Computed values

| Formula | Space group | System | Method | Remark | Effective mass of electrons [m_0] | lab value |
|---|---|---|---|---|---|---|
| AgBi3O4Br2 | Amm2 | - | r²SCAN | - | 0.43 | - |
| MgBeSi2P4 | I-4 | - | GGA-PBEsol | - | 0.42 | - |
| Sc2Te3 | P21/m | - | revTPSS | - | 0.59 | - |
| La4SeS3O4 | Cm | - | GGA-PBEsol | - | 0.51 | - |
| GeSe | R-3m | two-dimensional crystal, 4 layers thick | LDA (VWN) | doubtful | 0.13 | - |
| Bi2Te3 | R3m | - | r²SCAN+D3(BJ) | - | 0.12 | Bi2Te3 (tetradymite, R-3m): electron mass 0.58 m_e (density-of-states) |
| Zr2I2BrCl | P1 | - | LDA | doubtful: the gap is so narrow that the bands may be inverted | 0.59 | - |
| AlNbO4 | I41md | - | vdW-DF2 | - | 1.74 | - |
| MgPb3S4 | R-3m | - | GGA-PBEsol | doubtful: the gap is so narrow that the bands may be inverted | 0.26 | - |
| MgWO4 | C2/c | sheet, 2 layers | vdW-DF-cx | - | 2.23 | - |
| AuGaTe2 | Ibam | - | HSE06+D3(BJ) | - | 0.15 | - |
| InGaSeTe | P63mc | - | r²SCAN+D3(BJ) | doubtful | 0.12 | - |